PET-OMAD-S (machine-learned potential) predicts that Al3InN6Sc2 (#164) (-0.8% biaxial strain in the (0001) plane) has an elastic strain energy of 2.160 meV atom⁻¹ and an average in-plane stress (tensile positive) of -4.396 GPa.
r2SCAN predicts that AlAs2Ga2InSb2 (#8) (-3% uniaxial strain along [001], other dimensions held) has an elastic strain energy of 8.972 meV atom⁻¹ and a uniaxial stress (tension positive) of -3.591 GPa.
r2SCAN predicts that Ag2NiO4Pd (#10) (+2% biaxial strain in the (001) plane, other dimensions held) has an elastic strain energy of 9.546 meV atom⁻¹ and an average in-plane stress (tensile positive) of 5.875 GPa.
r²SCAN+D3(BJ) gives HfS3Se7Zr4 (#156) (+3% uniaxial strain along [11-20]) an elastic strain energy of 7.806 meV atom⁻¹ and a uniaxial stress (tension positive) of 3.314 GPa.
CHGNet 0.3.0 (machine-learned potential) gives Al4AsB2P5 (#156) (+1.5% biaxial strain in the (0001) plane, other dimensions held) an elastic strain energy of 3.245 meV atom⁻¹ and an average in-plane stress (tensile positive) of 1.940 GPa.
MACE-MPA-0 (machine-learned potential) predicts that In2Ga2AsP2Sb (P2) (-2% biaxial strain in the (100) plane) has an elastic strain energy of 4.912 meV atom⁻¹ and an average in-plane stress (tensile positive) of -1.502 GPa.
rigid-ion Morse (force field) gives MgO3Zn2 (#139) (+1.6% biaxial strain in the (001) plane, other dimensions held) an elastic strain energy of 5.831 meV atom⁻¹ and an average in-plane stress (tensile positive) of 6.010 GPa.
r2SCAN predicts that O4Pb3 (#55) (+1.5% biaxial strain in the (100) plane) has an elastic strain energy of 3.534 meV atom⁻¹ and an average in-plane stress (tensile positive) of 2.145 GPa.
r2SCAN predicts that Ag2CaMg2 (#139) (+1% biaxial strain in the (100) plane) (remark: doubtful: the k-mesh, or the interpolation on it, may be too coarse) has an elastic strain energy of 0.909 meV atom⁻¹ and an average in-plane stress (tensile positive) of 0.600 GPa.
PBEsol gives AsLa2O2SbZn2 (#99) (+2.4% biaxial strain in the (001) plane, other dimensions held) an elastic strain energy of 13.02 meV atom⁻¹ and an average in-plane stress (tensile positive) of 4.202 GPa.
optB88-vdW predicts that Mg3N2 (#194) (+2% biaxial strain in the (0001) plane) has an elastic strain energy of 8.369 meV atom⁻¹ and an average in-plane stress (tensile positive) of 4.833 GPa.
MACE-MPA-0 (machine-learned potential) gives AgCdY2 (#123) (-2.4% biaxial strain in the (001) plane) an elastic strain energy of 6.020 meV atom⁻¹ and an average in-plane stress (tensile positive) of -1.526 GPa.